| crystal | symmetry | method | volume per atom [Å^3/atom] |
|---|---|---|---|
| CrNi₂ | #139 | MACE-MPA-0 (machine-learned potential) | 11.0 |
| Ag₂Al₂Ga₄Mg₃ | #164 | MACE-MPA-0 (machine-learned potential) | 19.3 |
| Mg₂Rh₂Zn | #127 | PET-OMat-S (machine-learned potential) | 16.6 |
| MgZn3W4O16 | C2 | DFT (r2SCAN) | 11.0 |